compound, case, functional, remark, stable charge state at the VBM of GaN [e], thermodynamically stable charge state at E_F = E_CBM in GaN [e]
interstitial H near the interface of Si3N4 on the polar faces of GaN, "within GaN at 3.7 Å from interface 1, formed by its Ga face (0001) and Si3N4, bonding changes from 1 N at charge +1 to 2 Ga at charge -1", DFT-HSE06, one site in one model; shallow levels aren't counted; its depth differs with its charge, 1, -1